First-principles data

orthorhombic HfZrGa (space group Ima2, no. 46); GGA-PBE (remark: doubtful: it includes the strain energy of another functional's geometry); E_mix (ref. Zr₂Ga and Hf₂Ga, both I4/mcm): 1.136 meV atom⁻¹